PW91 gives SnAlAu$_{2}$ (No. 187) (-2.25% strain along the [0001] axis, no transverse cell relaxation) a DOS near E$_{F}$ (about ±0.2 eV) of 0.291 states/eV per atom, a mean Fermi speed of 10.61 10⁵ m/s, an energy difference ΔE with respect to the unstrained lattice of 5.724 meV/atom and a σ (uniaxial, tension positive) of -3.888 GPa. r²SCAN+rVV10 gives GaInNAs (No. 160) (+3.38% shear, axes [0001] and [1$\bar{1}$00]) a DOS near E$_{F}$ (about ±0.2 eV) of 0.308 states/eV per atom. DFT-PBE gives NiCo$_{3}$Fe$_{4}$ (No. 139) ((100) plane strained biaxially by +1.2%) a DOS near E$_{F}$ (about ±0.2 eV) of 1.050 states/eV per atom, a spin polarisation in the vicinity of the Fermi level of -70.03 %, a largest local magnetic moment (spin contribution) of 2.812 μ_B, an energy difference ΔE with respect to the unstrained lattice of 3.434 meV/atom and a mean biaxial stress (tension positive) of 3.870 GPa. DFT (LDA) gives ZrTa4C5 (C2/m) a DOS near E$_{F}$ (about ±0.2 eV) of 0.289 states/eV per atom. PBE+D3(BJ) gives InAu (No. 123) a DOS near E$_{F}$ (about ±0.2 eV) of 0.264 states/eV per atom and a mean Fermi speed of 13.14 10⁵ m/s. DFT-PBE gives NbTiHfN$_{3}$ (No. 44) a DOS near E$_{F}$ (about ±0.2 eV) of 0.353 states/eV per atom. RPBE predicts that ZnBi$_{3}$N (No. 221) has a DOS near E$_{F}$ (about ±0.2 eV) of 0.531 states/eV per atom. WC gives TiVMnFe (P4mm) (at 2.5 GPa) (remark: doubtful: the average over energy may be far from the value at the Fermi level itself, and can even change the other way) a DOS near E$_{F}$ (about ±0.2 eV) of 0.283 states/eV per atom. LAK predicts that NbMoN2 (P-3m1) (+2% biaxial strain in the (10-10) plane) has a DOS near E$_{F}$ (about ±0.2 eV) of 0.394 states/eV per atom and a mean Fermi speed of 5.908 10⁵ m/s. DFT (LDA) gives YbGeP$_{2}$ (No. 156) (P = 2 GPa) (remark: doubtful) a DOS near E$_{F}$ (about ±0.2 eV) of 0.897 states/eV per atom. LAK gives Zr$_{2}$NbO$_{6}$ (No. 71) (-2.4% equibiaxial strain in (001), other strain components zero) a DOS near E$_{F}$ (about ±0.2 eV) of 0.644 states/eV per atom, an energy difference ΔE with respect to the unstrained lattice of 25.48 meV/atom and a mean biaxial stress (tension positive) of -15.36 GPa. DFT-PBEsol predicts that InScZrC (No. 187) has a DOS near E$_{F}$ (about ±0.2 eV) of 0.615 states/eV per atom. DFT-PBEsol predicts that Sn$_{2}$AuAg$_{5}$ (No. 38) (fixed Cu$_{5}$AuSn$_{2}$ cell) has a DOS near E$_{F}$ (about ±0.2 eV) of 0.219 states/eV per atom. DFT-PBEsol gives GaB$_{3}$As$_{2}$Sb$_{2}$ (No. 156) (P = 12 GPa) a DOS near E$_{F}$ (about ±0.2 eV) of 0.089 states/eV per atom. DFT-PBEsol predicts that PdPtGeSi (No. 26) (+1.6% [001] uniaxial strain) has a DOS near E$_{F}$ (about ±0.2 eV) of 0.244 states/eV per atom, an energy difference ΔE with respect to the unstrained lattice of 1.980 meV/atom and a σ (uniaxial, tension positive) of 2.589 GPa. DFT-r2SCAN gives FeCrCN (No. 156) a DOS near E$_{F}$ (about ±0.2 eV) of 0.802 states/eV per atom, a mean Fermi speed of 3.222 10⁵ m/s, a spin polarisation in the vicinity of the Fermi level of 11.72 % and a largest local magnetic moment (spin contribution) of 2.081 μ_B. AM05 predicts that an ultrathin sheet of ordered Hf$_{0.5}$Ti$_{0.5}$SeTe has a DOS near E$_{F}$ (about ±0.2 eV) of 0.309 states/eV per atom. DFT-PBEsol predicts that CuCoLa$_{2}$Sb$_{4}$ (No. 115) ((001) plane strained biaxially by -0.75%) has a DOS near E$_{F}$ (about ±0.2 eV) of 0.702 states/eV per atom, a spin polarisation in the vicinity of the Fermi level of -30.53 %, an energy difference ΔE with respect to the unstrained lattice of 1.031 meV/atom and a mean biaxial stress (tension positive) of -0.952 GPa. revTPSS gives δ-AuSn (P63/mmc) a DOS near E$_{F}$ (about ±0.2 eV) of 0.319 states/eV per atom and a mean Fermi speed of 11.44 10⁵ m/s. DFT-PBE predicts that ordered BaPd$_{2}$P$_{0.5}$As$_{1.5}$ (No. 99) (+2% equibiaxial strain in (110), other strain components zero) (remark: doubtful) has a DOS near E$_{F}$ (about ±0.2 eV) of 0.378 states/eV per atom and an energy difference ΔE with respect to the unstrained lattice of 6.066 meV/atom. DFT-PBEsol gives cubic perovskite CaNbO3 (Pm-3m) a DOS near E$_{F}$ (about ±0.2 eV) of 0.234 states/eV per atom, a G$_{H}$ of 66.48 GPa, a Young's modulus (Voigt–Reuss–Hill average) of 178.9 GPa, an elastic modulus C$_{11}$ of 391.8 GPa, an elastic modulus C$_{12}$ of 93.37 GPa and an elastic modulus C$_{44}$ of 36.00 GPa. DFT-r2SCAN gives cubic perovskite NbSrO$_{3}$ ((001) plane strained biaxially by -1.5%) a DOS near E$_{F}$ (about ±0.2 eV) of 0.240 states/eV per atom. DFT (LDA) predicts that L10 PdPt has a DOS near E$_{F}$ (about ±0.2 eV) of 1.913 states/eV per atom and a mean Fermi speed of 3.247 10⁵ m/s. DFT-PBEsol predicts that a sheet of NbMoSe4 (+0.8% biaxial strain in its plane) has a DOS near E$_{F}$ (about ±0.2 eV) of 0.626 states/eV per atom, an energy difference ΔE with respect to the unstrained lattice of 1.215 meV/atom and a mean in-plane 2D stress (positive = tensile) of 0.919 N/m. TPSS gives Al$_{2}$CuPd (No. 164) a DOS near E$_{F}$ (about ±0.2 eV) of 0.439 states/eV per atom and a mean Fermi speed of 8.575 10⁵ m/s. PW91 gives MoNbS$_{3}$ (No. 11) (+1.5% shear, axes [001] and [010]) a DOS near E$_{F}$ (about ±0.2 eV) of 0.353 states/eV per atom. DFT-PBEsol predicts that Al$_{2}$CoCu (No. 123) has a DOS near E$_{F}$ (about ±0.2 eV) of 0.467 states/eV per atom, a mean Fermi speed of 4.732 10⁵ m/s, a spin polarisation in the vicinity of the Fermi level of 4.77 % and a largest local magnetic moment (spin contribution) of 0.285 μ_B. PBE+D4 gives NaCl-type lanthanum monoarsenide (remark: doubtful) a DOS near E$_{F}$ (about ±0.2 eV) of 0.115 states/eV per atom. rSCAN gives NbTiN$_{2}$ (No. 25) (fixed TiWN$_{2}$ cell) a DOS near E$_{F}$ (about ±0.2 eV) of 0.561 states/eV per atom and a mean Fermi speed of 3.036 10⁵ m/s. DFT-PBE predicts that HfSi2C3 (Imm2) has a DOS near E$_{F}$ (about ±0.2 eV) of 0.347 states/eV per atom. DFT-PBE gives TiScO$_{3}$ (No. 167) (fixed ScLuO$_{3}$ cell) a DOS near E$_{F}$ (about ±0.2 eV) of 0.663 states/eV per atom, a spin polarisation in the vicinity of the Fermi level of 99.90 % and a largest local magnetic moment (spin contribution) of 0.850 μ_B. DFT-PBE predicts that ReW$_{3}$ (No. 223) has a DOS near E$_{F}$ (about ±0.2 eV) of 0.847 states/eV per atom.